Calculated properties

According to HSE06, BaSSeTe (space group Pmm2, no. 25) (remark: doubtful: the cell and its end members may not have kept one structure) has an energy of mixing ΔE_mix (reference states: BaTeSe2 and BaTeS2, both in space group P4mm) of 13.30 meV/atom.
According to PBEsol, Ba2SSe3Te2 (space group Fmm2, no. 42) (remark: doubtful: the cell and its end members may not have kept one structure) has an energy of mixing ΔE_mix (reference states: BaTeSe2 and BaTeS2, both in space group P4mm) of 6.922 meV/atom.